First-principles data

We ran LDA on r2SCAN+rVV10 geometries on a vacuum-separated HfO2 (001) slab containing 6 cation planes and constructed from the tetragonal structure (space group P42/nmc) (indexed in a 3.6 × 3.6 × 5.2 Å basis, double-sided H2O adsorption, 4 per side per 25 Å² cell) (remark: not checked against measurements; it may have no barrier to the lower form; only metastable) and found that its E_form from bulk monoclinic P21/c and free molecular H2O at 0 K is -356.4 meV per cation.
We ran one-shot HSE06 on r2SCAN+rVV10 orbitals and geometries on a free-standing (110) film of 4 cation layers cut from non-polar orthorhombic (Pbcn) Hf0.5Zr0.5O2 (indexed on a 5.0 × 5.7 × 5.2 Å cell, Hf and Zr in alternate planes, with 3 H2O taken up on each face per 39 Å² cell) (remark: not checked against measurements; it may have no barrier to the lower form; only metastable) and found that its E_form from bulk monoclinic P21/c and free molecular H2O at 0 K is 18.9 meV per cation.